With DFT-r2SCAN, we obtain for Mo2IrNi in P4/mmm (remark: without LO-TO splitting) a top zone-centre optical mode of 221 cm-1.

Calculations on ordered SnPtS₃.₅Te₀.₅ in Cm, No. 8 (+1.8% shear strain between [001] and [010]) with PET-MAD-S 1.6 (machine-learned potential) (remark: without LO-TO splitting) yield a top zone-centre optical mode of 327 cm-1.